Computed values

WMoPdSi3 (Amm2) / PBEsol / formation energy -0.14 eV/atom
Zn2SeTe (P3m1), +3% biaxial strain in the (0001) plane / Stillinger-Weber (force field) / volume 26.6 Å³/atom
TmCr5In (P6_3/mmc) / PBE / cell parameter a 5.030 Å / cell parameter along the c axis 19.96 Å
ordered Cd0.5Zn0.5Cl2, two-dimensional (2D) nanosheet / LDA / ionization potential (IP) 7.95 eV
Al3PAsSb (Imm2) / PBEsol / aggregate compressional wave velocity VP 5.747 km s⁻¹ / transverse acoustic velocity vT in polycrystalline form 3.202 km s⁻¹ / θD from elastic constants 368.4 K
Al3P2As (P3m1) / HSE06@PBE / calculated VBM–CBM gap 2.04 eV
Ti4CN3 (R-3m), +0.75% (0001) biaxial strain / PET-OMAD-S (machine-learned potential) / volume 9.5 Å³/atom
LiBSeTe (Pmm2) / PBE+D3(BJ) / mean density of states in a window of roughly ±0.2 eV centred on EF 0.159 states/eV per atom / Fermi velocity averaged over the Fermi surface 3.682 10⁵ m/s
FePdAgIn (F-43m), at 8 GPa / AM05 / magnetic moment per atom 0.77 μB/atom
TiRuCo2Si8 (P2/m), at 4 GPa / PBEsol / mean density of states in a window of roughly ±0.4 eV centred on EF 0.346 states/eV per atom
VSi4C4Sn (P3m1) / r2SCAN / magnetic moment per atom 0.30 μB/atom
Li2SbNbO6 (R-3) / PBEsol / elastic stiffness constant C13 105.0 GPa / elastic stiffness constant C33 265.9 GPa / elastic stiffness constant C44 116.4 GPa / ν (Hill average) 0.225 / aggregate compressional wave velocity VP 7.404 km s⁻¹ / transverse acoustic velocity vT in polycrystalline form 4.412 km s⁻¹
SnMoS4 (P21/m), -1.5% biaxial strain in the (001) plane, other dimensions held / PBE+D3(BJ) / mean density of states in a window of roughly ±0.4 eV centred on EF 0.241 states/eV per atom / strain energy 5.976 meV atom⁻¹ / ⟨σ∥⟩ (tension positive) -3.188 GPa
VNbO4 (Cmmm) / optB88-vdW (remark: doubtful: it includes the strain energy of another functional's geometry) / relative total energy (P21/c phase taken as zero) 18.89 meV atom⁻¹
hexagonal close-packed aluminum, shear strain of +3% between the [1-100] and [11-20] directions / PET-OMAD-S (machine-learned potential) (remark: without LO-TO splitting) / highest phonon wavenumber at q = 0 (without LO–TO splitting) 307 cm⁻¹
ordered Sn0.3Si0.7 (R3m), -1.6% (0001) biaxial strain / PET-OMat-S (machine-learned potential) / volume 24.1 Å³/atom